Computed values

Q: What does EAM (force field) give for FeCu5Pt2 (I4/mmm, #139) (remark: not the ground state)?
A: The θD from elastic constants is 277.0 K.

Q: What does PBEsol give for Lu5C (R-3m, #166)?
A: The stiffness matrix element C33 is 113.7 GPa, the stiffness matrix element C44 is 17.78 GPa, the Poisson's ratio (Voigt–Reuss–Hill average) is 0.269, the longitudinal acoustic velocity (polycrystalline average) is 3.078 km s⁻¹, the aggregate shear-wave velocity VS is 1.729 km s⁻¹ and the θD from elastic constants is 199.1 K.

Task: estimate the PBEsol result for PdSe2F (C2221, #20) (remark: without LO-TO splitting).
Answer: top zone-centre optical mode 311 cm⁻¹

Task: estimate the r2SCAN+D3(BJ)-ATM result for Rb2CdF4 (I4/mmm, #139) (+0.8% (001) biaxial strain).
Answer: elastic strain energy 0.681 meV atom⁻¹ and direction-averaged in-plane stress σip (positive for tension) 0.694 GPa

Task: estimate the vdW-DF-cx result for ordered CsMg0.5Zn0.5AgSe2 (C222, #21).
Answer: hole effective mass (harmonic mean over directions) 0.700 m_e

Q: What does HISS give for Pb4MgS5 (R-3m) (at 2 GPa) (remark: without LO-TO splitting)?
A: The top zone-centre optical mode is 305 cm⁻¹.

Task: estimate the r2SCAN+D3(BJ) result for LaCO (C2/m, #12).
Answer: orientationally averaged electronic relative permittivity εr,∞ 4.339 and directionally averaged long-wavelength refractive index 2.083

Task: estimate the rev-vdW-DF2 result for Mg3Cu3S4Te2 (P3m1, #156) (P = 2 GPa).
Answer: density of states within about 0.4 eV of the Fermi energy 0.565 states/eV per atom

Q: What does PBEsol give for Y2ZnCo3 (R-3m)?
A: The volume is 15.2 A^3/atom.

Q: What does HSE06 give for Y6LuScO2 (Fm-3m, #225)?
A: The theoretical band gap is 0.00 eV.

Task: estimate the TASK result for ordered Cs0.5Rb0.5Li2Sb (Pmm2, #25) (remark: doubtful).
Answer: hole effective mass (harmonic mean over directions) 0.483 m_e

Task: estimate the r2SCAN+SOC result for YNi2Si2 (I4/mmm, #139) (-1% (110) biaxial strain).
Answer: theoretical band gap 0.00 eV

Task: estimate the PBEsol result for BeZnS2 (P-4m2, #115).
Answer: average electron effective mass 0.41 m_e

Q: What does r2SCAN give for ordered Ti0.5Zr0.5In0.5Ga0.5 (P4mm, #99)?
A: The basal-plane resistivity scaling figure of merit (ρ0λ) is 10.36 10⁻¹⁶ Ω m² and the ρ × λ parallel to the c axis is 36.90 10⁻¹⁶ Ω m².

Q: What does PBEsol give for ZrNbSn (I4/mmm, #139)?
A: The stiffness matrix element C33 is 241.3 GPa, the stiffness matrix element C44 is 45.83 GPa and the Poisson's ratio (Voigt–Reuss–Hill average) is 0.351.

Task: estimate the optB88-vdW result for Tl2LiIrCl6 (I4/m, #87) (remark: doubtful: it includes the strain energy of another functional's geometry).
Answer: formation energy per atom -1.19 eV/atom